Computed values

Within LAK on r2SCAN geometries, an O atom (bonded to 2 In and 1 Ga; 3.41 Å from the defect) at interstitial H (charge -1; as a hydroxyl; nearest metals Ga at 2.4 Å, In at 2.5 Å, Zn at 2.5 Å, In at 2.8 Å and In at 2.8 Å) in amorphous InGaZnO4 generated with a cooling rate of 270 K/ps (remark: such values missed their lab check; a learned potential made the glass; metals trap two of the electrons, and in HSE06 such forms are almost never as stable as charge +1; includes a lasting rearrangement of the glass) is found to have a C_Q (e²qQ/h) of ¹⁷O of 4.25 MHz. Within LAK on r2SCAN geometries, an O atom (bonded to 3 In; 1.66 Å from the defect) at interstitial H (charge -1; as a hydroxyl; nearest metals In at 2.6 Å, In at 2.7 Å, In at 2.8 Å, In at 2.9 Å and In at 2.9 Å) in am-In2O3 (remark: such values missed their lab check; a learned potential made the glass; it may ionize in a larger cell; metals trap two of the electrons, and in HSE06 such forms are almost never as stable as charge +1; includes a lasting rearrangement of the glass) is found to have a C_Q (e²qQ/h) of ¹⁷O of 3.47 MHz.